Calculated properties

Calculations on the band of the bend of OH bonded to Hf and Si (one mode per cell) at the reacting site after the step Hf-O-H* + SiH(NMe2)3 → Hf-O-SiH(NMe2)2* + HNMe2 (earlier: HfCl4 binds at O-H and loses Cl as HCl, then H2O replaces the grafted group's Cl with OH, releasing HCl (three times)) on (101) surface of α-cristobalite SiO₂ with 4.9 Q³ silanols/nm² (1.6 nm² cell) with PBEsol (remark: such values missed their lab check in r2SCAN+rVV10; the product may have lower forms) yield a harm. freq. of 960 cm^-1.